DFT (PBE) run on CoCrMn2 (space group No. 25) finished: energy of formation = 0.05 eV/atom
PET-OMat-S (machine-learned potential) run on Mg3ZnSn2O8 (space group R-3m), +1.6% uniaxial strain along [0001] finished: volume = 11.8 Å³/atom
PET-OMAD-S+D3(BJ) (machine-learned potential) run on NbO5Ta (space group No. 10) finished: volume = 12.1 Å³/atom
DFT (PBEsol) run on Sn2GeSiS8 (space group Cmm2) finished: volume = 20.8 Å³/atom
DFT (r2SCAN) run on GeTe (germanium telluride), atomically thin sheet, strained -0.5% along both in-plane axes finished: energy relative to the unstrained cell = 0.408 meV/atom, mean in-plane stress, positive in tension = -0.243 N/m
DFT (PBE) run on CSiSnZr, atomically thin sheet, lattice parameters set to PbSiCSn values finished: mean distance to the nearest neighbour = 2.195 Å, height between the outermost atoms = 4.659 Å, mean distance from the Zr site to its 6 nearest neighbours = 3.126 Å
PET-MAD-S 1.6 (machine-learned potential) run on Cu4SnN4 (space group P-43m) finished: volume = 11.7 Å³/atom
RPBE run on B4N3P (space group No. 215) finished: volume = 7.5 Å³/atom
MACE-MPA-0 (machine-learned potential) run on LaB5C (space group P4mm) (remark: without LO-TO splitting) finished: top optical phonon = 1289 cm-1
HSE06@PBE run on Cd2MgTe4Zn (space group No. 6), under 3 GPa finished: theoretical smallest direct gap = 2.025 eV
PET-OMat-S (machine-learned potential) run on MnS (space group P63/mmc) finished: bulk modulus = 43 GPa; vs measured: MnS (Fm-3m): bulk modulus 72 GPa
DFT (PBEsol) run on Sc2InBN4 (space group P2/m) finished: mean distance from the B site to its 6 nearest neighbours = 2.565 Å